According to G0W0@ωB97X-D3(BJ)//ωB97X-D3(BJ), gaseous Zn(SH)2 (name: bis(sulfanyl)zinc) (remark: not checked against measurements) has a BE of occupied level 8 (levels counted from the highest, degeneracies grouped) of 22.6 eV. At the optB88-vdW//rev-vdW-DF2 level, the surface reaction NH₃_ads → NH₂_ads + H_ads on Ir(111) with 1.9 × 10¹⁴ cm⁻² of preadsorbed CH₂CHCH₂ (1.03 nm² cell) (remark: the same calculation in rev-vdW-DF2 missed its lab check on clean surfaces' barriers) shows an ETS − EIS, with the adsorbed reactant as initial state of 1.20 eV, a reverse barrier referenced to the products adsorbed separately of 0.94 eV and a ΔΔE_TS (covered − clean, each vs. gas phase) of 0.18 eV. According to r2SCAN-D4//ωB97X-D3(BJ), the gas-phase dissociative ionization e⁻ + ScH(iPr)2 → Sc(iPr)2 + H⁺ + 2 e⁻ (remark: not checked against measurements) has a thermodynamic threshold energy at 0 K of 16.80 eV. According to r2SCAN on HSE06 geometries, the Mg–La complex (Mg_Hf–La_Hf) in ordered Hf₀.₅Zr₀.₅O₂ (Pc, #7) (polar orthorhombic phase, Hf and Zr in alternate (001) planes, charge 0, spin 1/2, about C1 symmetry, nucleus: Mg with 6 O at 2.00 to 2.27 Å, part of the defect, 3.09 Å from the atom with the most spin) (remark: a lower, rearranged state exists) has a ²⁵Mg quadrupolar coupling constant CQ of 9.38 MHz and a N↑ − N↓ in the atom's Voronoi cell of 0.000 electrons. At the r2SCAN on HSE06 geometries level, Se incorporated on the N sublattice (Se_N) in wurtzite AlN (charge 0, spin 1/2, about Cs symmetry, nucleus: Al with 4 N at 1.90 to 1.92 Å and 1 Al at 2.64 Å, 2.64 Å from the atom with the most spin, mean of 2 alike) shows a ²⁷Al CQ of 2.25 MHz and a N↑ − N↓ in the atom's Voronoi cell of 0.107 electrons. According to r²SCAN, an In atom (bonded to 5 O; 3.79 Å from the defect) at an O vacancy holding two H (charge +2; as one H on metal and a hydroxyl; the missing O was bonded to 2 In and 1 Ga; nearest metals Ga at 1.9 Å, In at 2.2 Å, In at 2.2 Å, In at 3.4 Å and In at 3.7 Å) in amorphous In-Ga oxide (In:Ga = 2:1) (remark: not checked against measurements; a learned potential made the glass; without the cell's charged background, about 0.2 eV higher per unit of positive charge; with the core hole its sign may differ) has an initial-state In 1s core-level binding energy shift relative to the In average in the defect-free film of 0.03 eV and an initial-state In 1s core-level binding energy shift relative to the same atom in the defect-free structure of 0.01 eV. At the r²SCAN level, the B–B complex (B_Be–B_Be) in wurtzite BeO (charge 0, C1 symmetry) shows a defect bond length d_B-O (shortest) of 1.402 Å, an avg. B–O separation (2 O neighbours, B of the defect more distant from its closest O) of 1.506 Å and a net μ_spin of 0 μB. At the r²SCAN level, an O atom (bonded to 2 In and 1 Ga; 3.00 Å from the defect) at interstitial H (charge +1; as a hydroxyl; nearest metals Ga at 2.5 Å, In at 2.6 Å, In at 2.6 Å, In at 2.8 Å and Zn at 3.2 Å) in a-InGaZnO (In:Ga:Zn = 2:3:1) (remark: not checked against measurements; a learned potential made the glass; includes a lasting rearrangement of the glass; without the cell's charged background, about 0.2 eV higher per unit of positive charge; with the core hole its sign may differ) shows an initial-state O 1s core-level binding energy shift relative to the O average in the defect-free film of -0.20 eV and an initial-state O 1s core-level binding energy shift relative to the same atom in the defect-free structure of -0.14 eV. At the harmonic transition-state theory on rev-vdW-DF2 level, the reaction Ti(N(CH3)2)2Cl2* → Ti(N(CH3)2)Cl2* + N(CH3)2* on Si-terminated C54-TiSi2(111) precovered with 8.8 Cl per nm² (1.36 nm² cell) (remark: this method missed its lab check on clean surfaces' barriers; the surface itself rearranges; counts from the reactant's rearranged layer; the top may be too high, as its layer is in a higher form than the reactant's; the search may have missed a lower arrangement of the layer; may include a further rebuilding of the surface; DFT didn't follow the whole path; may be too fast, as any rise to the separated fragments isn't counted) shows a log10(reaction probability per collision from the gas) at 300 °C, site blocking by the layer ignored of -38.6. At the PBEsol on HSE06 geometries level, Os incorporated on the Zr sublattice (Os_Zr) in monoclinic ZrO₂ (P2₁/c, #14) (charge -3, spin 1/2, about C1 symmetry, nucleus: Zr with 7 O at 2.10 to 2.25 Å, 2.9 Å from the atom with the most spin) (remark: this charge is never the stable one) shows a N↑ − N↓ in the atom's Voronoi cell of -0.021 electrons. At the transition-state theory on ωB97M-V//r2SCAN+rVV10 level, the reaction O-H* + O-GaCl2* → (O)2GaCl* + HCl (later ligand exchange; following O-H* + GaCl3 → O-GaCl2* + HCl; the grafted Ga is bonded to one O and two OH of the surface) on hydroxyl-terminated β-Ga₂O₃(010), 5.8 terminal OH and 5.8 bridging OH per nm² (1.37 nm² cell) (remark: r2SCAN+rVV10 missed its lab check on barriers; a lower path may exist; the products lie above the transition state; the saddle may be that of another motion) shows a decadic logarithm of the kinetic constant for passing over the barrier, k in s⁻¹, at 100 °C of -5.1, a decadic logarithm of the kinetic constant for passing over the barrier, k in s⁻¹, at 200 °C of -1.1, a decadic logarithm of the kinetic constant for passing over the barrier, k in s⁻¹, at 300 °C of 1.5 and a decadic logarithm of the kinetic constant for passing over the barrier, k in s⁻¹, at 400 °C of 3.3. At the HSE06 level, an O vacancy whose neighbors include 2 N in place of 2 O, near the interface of a-HfO₂ on a-SiO₂ (1.2 Å into the amorphous HfO2 from interface 1) (remark: one site in one model; involves a charge at which two N have bonded as N2 or its anion) shows a net spin moment, q = +4 of 0.00 μB.